DFT results

formula, symmetry, case, functional, result
WBC, #10, superlattice with 1/1 periodicity, r²SCAN+SOC, electronic density of states near the Fermi level (within about 0.4 eV) 0.291 states/eV per atom
YPtSi2, Cmcm, -, r²SCAN+rVV10, electronic density of states near the Fermi level (within about 0.4 eV) 0.297 states/eV per atom
Ta2Ti2WRu3, #99, superlattice with 2/2 periodicity, HSE06, electronic density of states near the Fermi level (within about 0.4 eV) 0.307 states/eV per atom; highest zone-center phonon frequency of the computed cell 364.4 cm⁻¹
HfNiAuAl, #164, -, LDA, electronic density of states near the Fermi level (within about 0.4 eV) 0.457 states/eV per atom
HfTaTe2Se2, #8, -, r2SCAN, electronic density of states near the Fermi level (within about 0.4 eV) 0.431 states/eV per atom
HfGe2 (hafnium digermanide), #63, -, BLYP, electronic density of states near the Fermi level (within about 0.4 eV) 0.298 states/eV per atom
NbMoC2, P63/mmc, -, TM, electronic density of states near the Fermi level (within about 0.4 eV) 0.759 states/eV per atom
Mg2NiAl, #194, -, BLYP, electronic density of states near the Fermi level (within about 0.4 eV) 0.360 states/eV per atom
Rh4CuAl3, #47, -, r2SCAN, electronic density of states near the Fermi level (within about 0.4 eV) 0.384 states/eV per atom
NbMoNi6, #187, superlattice with 1/1 periodicity, MGGAC, electronic density of states near the Fermi level (within about 0.4 eV) 0.756 states/eV per atom
NbVRu4Zn2, #123, superlattice with 1/1 periodicity, r2SCAN, electronic density of states near the Fermi level (within about 0.4 eV) 0.593 states/eV per atom
Ti4Mo, #87, -, revTPSS, electronic density of states near the Fermi level (within about 0.4 eV) 1.496 states/eV per atom
ZnSiP2, R3m, -, BEEF-vdW, electronic density of states near the Fermi level (within about 0.4 eV) 0.135 states/eV per atom
Cr2C (dichromium carbide), #140, -, r2SCAN, electronic density of states near the Fermi level (within about 0.4 eV) 0.803 states/eV per atom
V6MoFe, #200, -, PBEsol, electronic density of states near the Fermi level (within about 0.4 eV) 1.090 states/eV per atom
Y2Ir3Ga, #166, -, LDA+U, electronic density of states near the Fermi level (within about 0.4 eV) 0.614 states/eV per atom